Calculated properties

cubic V₆NiGa (space group Pm-3) was studied in PBEsol, where its net moment equals 0.14 μB per atom. monoclinic Ti₃Te₄ (space group C2/m) (at the lattice parameters of Ga₃Te₄) was studied in r²SCAN, where its net moment equals 0.57 μB per atom. An isolated sheet of CrTe₂ was studied in r²SCAN, where its net moment equals 0.85 μB per atom. Within LDA, hexagonal Zr₂FeZn₃ (space group P6₃/mmc) is found to have a net moment of 0.15 μB per atom. Mg2In3MnS8 (space group R-3m) was studied in MS2, where its net moment equals 0.29 μB per atom. Within LDA+U, trigonal Eu₂H₃Cl (space group P-3m1) (+2.4% (0001) biaxial strain, out-of-plane dimension fixed) is found to have a net moment of 2.33 μB per atom. Within rVV10, FeRh4ZnPb2 (space group P4/mmm) is found to have a net moment of 0.49 μB per atom. Within AM05, tetragonal ZrMnNi₆ (space group P4/mmm) is found to have a net moment of 0.54 μB per atom. monoclinic ordered Hf₀.₅Ti₀.₅CrN (space group Pm) was studied in r²SCAN, where its net moment equals 0.35 μB per atom. Within LDA, tetragonal MnIrCoAl (space group P4/nmm) is found to have a net moment of 1.03 μB per atom. Fe14CoCd (space group Cmmm) (+2.4% biaxial strain in the (001) plane) was studied in PBEsol, where its net moment equals 2.17 μB per atom. CaRuPb2O6 (space group R-3) (+4.5% uniaxial strain along [1-100]) was studied in PBEsol, where its net moment equals 0.15 μB per atom. Within HSE06, Nb2VPt (space group P42/mmc) (spins ferromagnetic) is found to have a net moment of 0.25 μB per atom. orthorhombic MnFe₃PtNi₃ (space group Imm2) ((001) in-plane biaxial strain of +1%) was studied in r²SCAN, where its net moment equals 1.92 μB per atom. hexagonal EuMg₅ (space group P6/mmm) was studied in r²SCAN, where its net moment equals 1.23 μB per atom. Within AM05+SOC, Ba2MnNbO6 (space group Fm-3m) (spins alternating (001) planes) is found to have a net moment of 0.00 μB per atom. Within HISS, rhombohedral CaCrF₆ (space group R-3) (remark: doubtful: it relaxed to a cell whose proportions differ from the given one's by over 8%) is found to have a net moment of 0.25 μB per atom. Within PBEsol, FeNi5As (space group P4/mmm) (at 7.5 GPa) is found to have a net moment of 0.67 μB per atom. tetragonal FeCoGa (space group I4mm) was studied in PBEsol+SOC, where its net moment equals 1.14 μB per atom. An isolated sheet of TiCl₃ was studied in WC, where its net moment equals 0.25 μB per atom. Within PBEsol+SOC, cubic Ni₃In (space group Pm-3m) (+5.4% [110]/[001] shear strain) is found to have a net moment of 0.18 μB per atom. rhombohedral Sc₃Ag₃VS₈ (space group R-3m) was studied in HISS, where its net moment equals 0.12 μB per atom. RhCo3Ni2Ga6 (space group I4/mmm) was studied in LDA (remark: doubtful), where its net moment equals 0.02 μB per atom. monoclinic HfTiVSe₆ (space group Cm) (-3% [010] uniaxial strain) was studied in rev-vdW-DF2, where its net moment equals 0.11 μB per atom.